Calculated properties

compound, space group, system, theory, remark, result
(110)-oriented Cr3Si4 surface, "I4/mmm, no. 139", 10.7 Å slab, r2SCAN+rVV10, -, surface energy 2.21 J/m²
PtFe8, "I4/mmm, no. 139", -, PET-OMat-S (machine-learned potential), without LO-TO splitting, highest zone-center phonon 317 cm⁻¹
BiInAg2Sn, "P3m1, no. 156", -, vdW-DF3-opt2, doubtful: it includes the strain energy of another functional's geometry, formation energy 0.05 eV per atom
(100)-oriented Ga4Eu surface, "I4/mmm, no. 139", 6.5 Å slab, DFT-r2SCAN, -, surface energy 0.82 J/m²
La5FeAg2, Pbam, "(010) surface, 6.1 Å film", DFT-PBEsol, doubtful, density of states within about 0.2 eV of the Fermi level 1.098 states/eV per atom
(010)-oriented V3B4 surface, "Immm, no. 71", 6.0 Å slab, DFT-PBEsol, -, work function 4.66 eV
(010)-oriented Pb4S3Se surface, "Pmmn, no. 59", 9.0 Å slab, MS0, -, ionization energy 4.54 eV
Pd4Ti3, "R-3, no. 148", "V(Pd)^0 (14-fold site), 28 atoms per supercell", DFT-PBEsol, -, density of states within about 0.4 eV of the Fermi level 1.055 states/eV per atom
(100)-oriented ZnHgSeTe surface, "Pmn21, no. 31", 8.5 Å slab, MACE-MPA-0 (machine-learned potential), -, surface energy 0.11 J/m²
TaAuAl, P4/nmm, "(100) surface, 8.5 Å film", r2SCAN+SOC, -, density of states within about 0.2 eV of the Fermi level 0.552 states/eV per atom
Ag2AuGaF6, C2/m, "(010) surface, 4.3 Å film", WC, -, calculated smallest direct gap 2.003 eV
W4STe7, "Cm, no. 8", -, r2SCAN+rVV10, -, lattice constant a 28.91 Å; lattice constant b 3.489 Å; lattice constant c 6.037 Å